DFT results

aqueous Ga-As scission with HF₂⁻ as the etching species (Ga(OH)₂(H₂O)-AsH₂ cluster for GaAs), microsolvated by 3 extra waters, 1 mol/L etchant, metal binds the entering ligand first / ωB97M-V/SMD//B3LYP-D4 (remark: this method missed its lab check; the metal has fewer neighbors than in many solids, so may react far more easily than its film; the metal may hold too few waters; ωB97M-V's barriers on metals are below measured ones) / gas-phase electronic term ΔE‡_gas of the Gibbs energy of activation at 25 °C 172.8 kJ mol⁻¹ / solvation contribution to the Gibbs free energy of activation (implicit solvent, 25 °C) -66.8 kJ mol⁻¹ / zero-point vibrational energy (ZPVE) contribution to the Gibbs energy of activation at 25 °C -17.8 kJ mol⁻¹ / finite-temperature enthalpy correction to the Gibbs free energy barrier (without ZPVE) at 25 °C -0.3 kJ mol⁻¹ / entropic barrier −TΔS‡ at 25 °C -0.7 kJ mol⁻¹